DFT results

Q: What does r2SCAN+rVV10 give for a surface O atom (bonded to 3 Hf, and to Hf of the adsorbate; 1.0 Å below the adsorbate-free surface's top heavy atom) beside the adsorbed product of the step O-H* + O-Hf(NEtMe)3* → (O)2Hf(NEtMe)2* + HNEtMe (earlier: Hf(NEtMe)4 binds at O-H and loses NEtMe as HNEtMe) on hydroxylated m-HfO2(-111) with terminal and bridging OH coverages of 2.3 and 2.3 nm⁻² (adsorption density 0.76 nm⁻²) (remark: the product may have lower forms)?
A: The minimum O–Hf bond length is 2.07 angstrom, the O-Hf bond length (max) is 2.47 angstrom and the O–Hf bond length to the adsorbate is 2.30 angstrom.